Computed values

Mg30ZnCrO32 in P4/mmm was studied in r2SCAN+U, where its field gradient Vzz (Zn) equals -6.30 ×10²¹ V/m², its field gradient's asymmetry (Zn) equals 0.00, its quadrupole coupling size (Zn) equals 18.6 MHz, its highest NQR line (Zn) equals 5.58 MHz, its field gradient Vzz (Cr) equals -9.69 ×10²¹ V/m² and its field gradient's asymmetry (Cr) equals 0.00.
Within DFT-r2SCAN, intermetallic HfCu4Zn8 in #139 is found to have a calculated band gap with spin-orbit coupling of 0.00 eV.
Within r2SCAN+rVV10, La3MgO (lanthanum magnesium oxide) in #221 is found to have an interband ε2 (0.5 eV) of 28, an interband ε2 (0.75 eV) of 31, an interband ε2 (1 eV) of 23, an interband ε2 (1.25 eV) of 21, an interband ε2 (1.5 eV) of 22 and an interband ε2 (2 eV) of 19.
NaCl-type CsBr was studied in r2SCAN+rVV10, where its bulk over shear modulus equals 2.50, its longitudinal sound speed equals 2.38 km/s, its transverse sound speed equals 1.22 km/s, its mean sound speed equals 1.36 km/s, its Debye temperature equals 112 K and its minimum lattice thermal conductivity equals 0.21 W/(m K). Experiment gives CsBr (CsCl structure, Pm-3m) a longitudinal speed of sound of 2.464 km/s (polycrystal, derived from elastic constants and density, VRH average) and a transverse speed of sound of 1.393 km/s (polycrystal, derived from elastic constants and density, VRH average). Experiment gives CsBr (Pm-3m) a Debye temperature of 125 K.
intermetallic Sc4MgZnAl2 in #166 was studied in DFT-r2SCAN, where its absorption of a small sphere in water (400 to 700 nm) equals 17 μm²/μm³ and its absorption of a small sphere in water (700 to 1350 nm) equals 3.8 μm²/μm³.
Within DFT-r2SCAN, YbBe13 in Fm-3c is found to have a field gradient Vzz (Yb) of 0.00 ×10²¹ V/m².
Within r2SCAN+U, LaCo2CmO6 in #26 is found to have a largest spin moment within a sphere of 6.41 μB.
Within r2SCAN+rVV10, NbTe3 in Cmcm is found to have a states at the Fermi level of 0.35 per eV per atom.
LaSnF7 (lanthanum tin fluoride) in #4 was studied in DFT-r2SCAN, where its electrons per atom (filled shells, Sn 5p) equals 0.6, its band centre from the valence band top (filled shells, Sn 5p) equals -3.14 eV, its electrons per atom (filled shells, F 2p) equals 5.6 and its band centre from the valence band top (filled shells, F 2p) equals -1.37 eV.
KNaTiBr6 (potassium sodium titanium bromide) in #149 was studied in DFT-HSE06, where its calculated band gap equals 2.9 eV.
intermetallic Ir5ZnGa4 in #123 was studied in DFT-r2SCAN, where its absorption of a small sphere in water (400 to 700 nm) equals 15 μm²/μm³ and its absorption of a small sphere in water (700 to 1350 nm) equals 6.5 μm²/μm³.
Within DFT-r2SCAN, intermetallic Na3AgIn2 in #227 is found to have a unscreened plasma energy of free electrons of 2.53 eV, a lowest plasmon of 9.00 eV, a plasmonic quality −ε1/ε2 at 633 nm of 0.85, a sunlight absorbed by an opaque piece of 36 %, a daylight through a 10 nm film of 34 % and a mean interband ε2 from 800 to 2500 nm of 41.